DFT results

According to r2SCAN+rVV10, the reaction PhPO3H2 → C6H6O3P* + H* (by C-H scission; PhPO3H2 = phenylphosphonic acid) on bare Ru(0001) surface (1.01 nm² cell) has a Bader charge of the reacting C atom at the transition state of -0.24 e and a Bader charge of the reacting H atom at the transition state of -0.05 e.